DFT results

- In$_{5}$N$_{3}$P$_{2}$ [Cm], Pb substitutional on In (Pb$_\text{In}$) (site 3 of 5), 1 in 15: PBEsol substitution energy 1.29 eV
- Co$_{3}$ZnC [R$\bar{3}$m], In substitutional on Zn (In$_\text{Zn}$), 1 in 7: r2SCAN+rVV10 (remark: doubtful: the cells may be in different spin or electronic states, so their differences needn't come from the stated change) substitution energy -0.17 eV
- ordered SnGe$_{0.5}$Si$_{1.5}$N$_{4}$ [R3m], Sb substitutional on Sn (Sb$_\text{Sn}$) (4-fold site), 1 in 4: r2SCAN substitution energy 2.27 eV
- CaPtPdGa2 [I-4m2], Ge substituting for Ga, 1 in 10: BEEF-vdW (remark: doubtful: it includes the strain energy of another functional's geometry) substitution energy 0.13 eV
- Co$_{2}$Al$_{5}$ [P6$_{3}$/mmc], Ni substitutional on Co (Ni$_\text{Co}$) (6-fold site), 1 in 8: PBEsol substitution energy 0.03 eV
- V$_{3}$GaC$_{2}$ [P6$_{3}$/mmc], Ge substitutional on Ga (Ge$_\text{Ga}$), 1 in 8: r2SCAN substitution energy 0.31 eV
- ScRh$_{4}$ [C2/m], La substitutional on Sc (La$_\text{Sc}$), 1 in 6: SevenNet-0 (machine-learned potential) substitution energy 1.28 eV
- BaTeSe$_{2}$ [P4mm], Rb substitutional on Ba (Rb$_\text{Ba}$), 1 in 8: r2SCAN+SOC (remark: doubtful: it includes the strain energy of another functional's geometry) substitution energy 2.26 eV